Simulation summary

## anatase TiO2 (space group I41/amd), Ag migration by the interstitial mechanism, path: the lowest for long-range travel, charge +1
HSE06 results
remark: not checked against measurements
migration barrier: 0.85 eV
migration volume (positive if pressure raises the barrier): 5.3 Å³
slope of the migration barrier with tensile biaxial strain in the (001) plane: 35 meV/%
slope of the migration barrier with tensile strain under uniaxial stress along [100] (minimum over orientations): -112 meV/%
slope of the migration barrier with tensile strain under uniaxial stress along [100] (maximum over orientations): 140 meV/%

## 4H-SiC (space group P63mc), S on C's site next to interstitial F, 4H polytype, charge +1, on the C site with 4 Si at 1.88 to 1.90 Å, atom: Si with 3 C at 1.87 to 1.88 Å, 1 F at 1.91 Å and 1 S at 2.25 Å, 1.9 Å from the defect
PBEsol ΔSCF on r2SCAN geometries results
remark: such values missed their lab check; the frozen core may make Si's shifts 10 to 20% too large
core-level Si 2p binding-energy shift (relative to the same site in the perfect crystal): 1.02 eV
core-level Si 2p binding-energy shift (relative to the mean over Si's sites in the perfect crystal): 1.05 eV

## OH-terminated α-cristobalite SiO₂(101) with 4.9 OH nm⁻² as single silanols, reaction Ga-O-H* + GaMe3 → Ga-O-GaMe2* + CH4 (next cycle's ligand exchange; following O-H* + GaMe3 → O-GaMe2* + CH4 and then O-GaMe2* + H2O → O-GaMe(OH)* + CH4 and then O-GaMe(OH)* + H2O → O-Ga(OH)2* + CH4; the grafted Ga is bonded to one O and one OH of the surface), 1.63 nm² supercell
HSE06-D3(BJ)//r2SCAN+rVV10 results
remark: not checked against measurements; the starting surface has a lower form
adsorption energy before reaction (negative if bound): -0.92 eV
reaction energy (from the separated reactants to the separated products): -1.25 eV
reaction energy (from the separated reactants to the separated products, at the best site found): -1.36 eV
reaction energy (from the separated reactants to the adsorbed products, before desorption): -1.36 eV
desorption energy of the gaseous product: 0.11 eV

## MoS₂ in the monolayer limit, one impact of a neutral 25 eV Ne atom, projectile launched perpendicular to the surface, aimed to miss one top-layer sulfur atom by 1.44 Å and another by 1.89 Å, 0 K target, depths taken from the highest host atom, negative above it
r2SCAN molecular dynamics results
remark: one trajectory, not a mean
distance from the projectile to its nearest atom (at 24.5 fs): 1.89 Å
distance from the projectile to its nearest atom (at 31.2 fs): 1.92 Å
distance from the projectile to its nearest atom (at 49.7 fs): 1.97 Å
distance from the projectile to its nearest atom (at 95 fs): 2.50 Å
distance from the projectile to its nearest atom (at 144.7 fs): 2.75 Å
distance from the projectile to its nearest atom (at 169.7 fs): 3.69 Å

## pristine (0001) facet of α-phase Al₂O₃, C atom (bonded to 3 H and B; C-B 1.61 Å) of intact adsorbed BMe3, surface coverage 0.73 nm⁻²
r2SCAN+rVV10 results
shortest bond length C-H: 1.09 Å
longest bond length C-H: 1.12 Å
height above the adsorbate-free surface's top heavy atom: 2.3 Å

## monoclinic hafnium(IV) oxide, Si–Sc complex (Si_Hf–Sc_Hf), charge 0, spin 1/2, about C1 symmetry, nucleus: O with 1 Si at 1.73 Å and 1 Hf at 2.21 Å, with the most spin
DD-PBE0 on HSE06 geometries results
remark: a lower, rearranged state exists
isotropic ¹⁷O hyperfine coupling a: -64.9 MHz
axial ¹⁷O hyperfine coupling b (A∥ = a + 2b): -83.9 MHz
quadrupole coupling eQVzz/h of ¹⁷O: 8.35 MHz
net spin on the atom (in its Voronoi cell): 0.514 electrons

## clean GaAs(110) surface, surface Ga atom (bonded to 3 As, and to P of the adsorbate; 0.5 Å below the adsorbate-free surface's top heavy atom) beside intact adsorbed PH3, surface coverage 0.74 nm⁻²
r2SCAN+rVV10 results
shortest bond length Ga-As: 2.43 Å
longest bond length Ga-As: 2.45 Å
bond length Ga-P (to the adsorbate): 2.48 Å

## clean (110) surface of molybdenum, C atom (bonded to N and 3 C) of intact adsorbed tBuNH2, surface coverage 0.89 nm⁻²
r2SCAN+rVV10 results
bond length C-N: 1.50 Å
shortest bond length C-C: 1.52 Å
longest bond length C-C: 1.53 Å
height above the adsorbate-free surface's top heavy atom: 3.5 Å